Calculated properties

Task: estimate the PBEsol + Landauer transport result for the Σ9 (552)/(-1-12)[1-10] asymmetric tilt grain boundary in bcc W (remark: the same calculation in r2SCAN missed its lab check).
Answer: AR 1.51 fΩ m², mean electron reflectance with the (552) grain as the incident side 57.8 %, mean electron reflectance with the ($\bar{1}$$\bar{1}$2) grain as the incident side 58.2 % and area-normalized Landauer conductance 0.3844 ×10¹⁵ S/m²

Task: estimate the r2SCAN + Landauer transport result for the Σ15 (5-12)[11-2] symmetric tilt grain boundary in fcc Ir (remark: this method missed its lab check).
Answer: AR 0.505 fΩ m², ⟨R⟩, average electron reflection probability 50.7 % and area-normalized Landauer conductance 1.005 ×10¹⁵ S/m²